DFT results

We ran DFT-PBEsol on cristobalite-type AsBO₄ (under biaxial strain of +3% in the (110) plane, other dimensions fixed) and found that its energy relative to the unstrained cell is 7.727 meV/atom and its mean in-plane stress, positive in tension is 3.908 GPa.

When B19′ NiTi (-4.5% equibiaxial strain in (010)) is calculated with PET-MAD-S 1.6 (machine-learned potential), the energy relative to the unstrained cell is 29.33 meV/atom and the mean in-plane stress, positive in tension is -7.933 GPa.

When SnSiO4 (space group P2) (-1.5% uniaxial strain along [100]) is calculated with rigid-ion Morse (force field), the energy relative to the unstrained cell is 0.611 meV/atom and the uniaxial stress, positive in tension is -0.873 GPa.

We ran MACE-MPA-0 (machine-learned potential) on FeMnNi₆ (space group P4/mmm) (uniaxially strained by +3.6% along [001], zero transverse strain) and found that its energy relative to the unstrained cell is 12.48 meV/atom and its uniaxial stress, positive in tension is 9.722 GPa.